| Formula | Space group | Case | Theory | Remark | Surface energy per unit area [J/m2] |
|---|---|---|---|---|---|
| Ba₂AuCuAs₂ | P6̄m2, #187 | (112̄0) surface plane, film 8.8 angstroms in thickness | HSE06 hybrid DFT | doubtful: it includes the strain energy of another functional's geometry | 0.64 |
| Au₂In | I4/mcm, #140 | (101) surface plane, film 11.4 angstroms in thickness | HSE12s | doubtful: it includes the strain energy of another functional's geometry | 0.74 |
| HfRuPtSi₂ | I4̄m2, #119 | (100) surface plane, film 3.9 angstroms in thickness | PET-OMat-S (machine-learned potential) | - | 1.80 |
| AgTlO₂ | R3̄m, #166 | (112̄0) surface plane, film 8.6 angstroms in thickness | DFT-LDA | - | 0.73 |
| Ba₂HgAsBi | Cmc2₁, #36 | (100) surface plane, film 7.2 angstroms in thickness | r2SCAN meta-GGA | - | 0.54 |
| pyrite-type GeN2 | Pa-3 | (001) surface, 9.4 Å film | DFT (PBEsol) | - | 1.82 |
| BaAg₂Sn₂ | I4/mmm, #139 | (100) surface plane, film 7.2 angstroms in thickness | r2SCAN+SOC | - | 0.77 |
| CsSnBi | P6₃mc, #186 | (112̄0) surface plane, film 9.2 angstroms in thickness | LAK | doubtful: it includes the strain energy of another functional's geometry | 0.29 |